Compound, Symmetry, System, Functional, Remark, Result
Ir(CH2CHCH2)(CO)3/H2 thermal ALD process for Ir on Ir(211), -, "doses: 10 Pa for 2 s then 100 Pa for 10 s, with 5 s purges", a mean-field microkinetic model on RPBE//rev-vdW-DF2 (worse than guessing on published processes), "this model missed its lab check; every site acts as a step edge in the model; the precursor already loosens a ligand as it lands; the model has no sink for the precursor's carbon, so any that stays limits growth; self-limited growth; growth that counts as self-limited may still rise with the dose", net growth per cycle (GPC) of Ir at 300 °C 7.0 atoms/nm²; net growth per cycle (GPC) of Ir at 400 °C 6.4 atoms/nm²
Th3P4-type La3Se4, -, r2SCAN lattice parameters and atomic positions, PBEsol + Boltzmann transport with a constant mean free path, "not checked against measurements; without dispersion, so weakly bound layers or chains may lie too far apart", "orbital magnetoresistance with the field perpendicular to the current (three-axis average, field × mean free path = 100 T nm) 0.90 %; orbital magnetoresistance with the field perpendicular to the current (three-axis average, field × mean free path = 1000 T nm) 23 %; orbital Δρ/ρ (B ∥ I, three-axis average, Bℓ = 100 T nm) 0.49 %; orbital Δρ/ρ (B ∥ I, three-axis average, Bℓ = 1000 T nm) 10 %"
B3-type ZnO with Ca at 8.33% cation-site occupancy, -, "σ = 0, single SQS configuration, Zn44Ca4O48", HSE06 on r2SCAN+rVV10 geometries, this method missed its lab check, calculated bandgap energy (counting any defect levels) 2.65 eV
AlNi, No. 221, "freestanding (111) thin film (t = 1.07 nm), thickness 13 atomic layers, two Al-terminated surfaces, plus an ordered top-side Cl adlayer, areal density 7.1 at./nm², T = 300 K, I ∥ [1-21]", PBEsol on rescaled r2SCAN geometries, not checked against measurements, ballistic conductance per unit width at E − E_F = -0.2 eV 11.1 G₀/nm; ballistic conductance per unit width at E − E_F = -0.1 eV 9.42 G₀/nm; ballistic conductance per unit width at E − E_F = +0.1 eV 10.2 G₀/nm; ballistic conductance per unit width at E − E_F = +0.2 eV 9.69 G₀/nm
amorphous Si3N4 with 4.3 NH2 and 4.3 NH per nm², -, "reaction [C2H2O2]H* + RuO4 → [C2H2O2]ORuO2(OH)* at a full inhibitor layer of acetic acid (bound by AcOH + NH2* → C2H3O2* + NH3; 4.3 per nm²), 1.16 nm² cell, gas at 10 Pa", transition-state theory on HSE06-D3(BJ)//r2SCAN+rVV10, "not checked against measurements; from a constrained structure, not a true saddle; its edge-sharing tetrahedra may be unusually reactive; one patch of a glass that a learned potential made; the slab has a lower form; with estimated vibrations", "Arrhenius activation energy of the reaction from the adsorbed state at 250 °C 0.86 eV; log10 k_fwd (k_fwd in s⁻¹, adsorbed reactant) at 250 °C 3.1; log10(k_rev/s⁻¹) at 250 °C -7.5; log10 of the reaction probability per surface collision at 250 °C -7.1"
isolated neutral Te–I diatomic system, -, "lowest state found, head-on (180° c.m. scattering), c.m. energies", scalar-relativistic r2SCAN, not checked against measurements, minimum interatomic separation R_min in a collision at 1 eV 2.138 Å; minimum interatomic separation R_min in a collision at 3 eV 2.046 Å; minimum interatomic separation R_min in a collision at 10 eV 1.859 Å; minimum interatomic separation R_min in a collision at 30 eV 1.614 Å; minimum interatomic separation R_min in a collision at 100 eV 1.296 Å; minimum interatomic separation R_min in a collision at 300 eV 1.019 Å
polar orthorhombic ZrO2 with Ce substituting for 6.25% of the cations, -, "(001) thin film under -3% biaxial strain, one quasirandom Zr30Ce2O64 supercell", r²SCAN, not checked against measurements, calculated bandgap energy (counting any defect levels) 2.46 eV
ZnGaInO4, No. 10, "N_O-N_O pair, cation-ordered cell, minimum-energy defect configuration for every charge state", DD-r2SCAN, the spin is unsure; the supercell may bias an open shell's anisotropy; not checked against measurements, "lowest of the three principal elastic dipole components, charge +2, Fermi level pinned to the VBM (positive = lattice dilation) 6.1 eV; middle principal elastic dipole moment at charge +2, Fermi level at VBM (sign convention: positive expands the crystal) 12.2 eV; highest elastic dipole principal value for the defect with charge +2, Fermi level at the top of the valence band (expansion positive) 21.2 eV"
gas-phase dissociation AlMe2(OSiH3)⁻ → AlMe2⁻ + SiH3O, -, -, ωB97M-V//ωB97X-D3(BJ), not checked against measurements, D(0 K) 5.02 eV
HF attack on the germanium model cluster GeF3-GeH3 with Ge–Ge bond rupture in aqueous solution, -, "plus 3 explicit H2O, etchant conc. 1 M, proceeding associatively", ωB97M-V/C-PCM//B3LYP-D4, "this method missed its lab check; in ωB97M-V/SMD it lies below a neighboring minimum, so is no barrier from that side", "ΔG_TS1 referenced to the separate reactants (Ge–F bond making and H transfer, T = 25 °C) 24.2 kJ/mol"
perovskite modification of NaNbO3, -, "R3c, stress-free, axes a_pc ≤ b_pc ≤ c_pc", LDA, the same calculation in PBEsol on the r2SCAN+rVV10 structure missed its lab check; functionals give different space groups, optical dielectric constant ε_opt (E ∥ a) 5.50; optical dielectric constant along the b axis 5.52; clamped-ion dielectric constant in the c direction 5.52
quartz (SiO2), No. 154, "point defect H_i, spin-polarized, total moment 1 μB at charge state 0 and 0 μB at charge state -1", HISS, one charge is never the lowest (negative U); this method missed its lab check, (-1/0) acceptor level above the valence band 5.50 eV; (-1/0) acceptor level below the conduction band 3.47 eV